Simulation summary

At the ωB97M-V//PBE0-D3(BJ) level, the gas-phase reaction In(dmp) → In + dmp (dmp: 3-dimethylaminopropyl) (remark: not checked against measurements; spin-orbit coupling is treated only roughly) shows a bond dissociation energy at 298 K (as an enthalpy) of 240.3 kJ mol⁻¹, a Gibbs free energy change of the reaction at 298 K and 1 bar of 198 kJ mol⁻¹, a Gibbs free energy change of the reaction at 500 K and 1 bar of 168 kJ mol⁻¹ and a Gibbs free energy change of the reaction at 700 K and 1 bar of 138 kJ mol⁻¹.

According to r2SCAN+rVV10 on r2SCAN geometries, the recoil ejection of Cl from the surface of initially clean Si(100)-p(2×2) (asymmetric dimers) with 13.5 Cl/nm² added (kick along the outward normal to the Cl atom, which has 1 Cl-Si bond to the surface and is outermost, 1.18 nm² cell at 0 K) (remark: the same calculation in r2SCAN missed its lab check on differences between elements' cohesive energies) has an unrelaxed removal energy of neutral Cl (all atoms fixed) of 4.43 eV.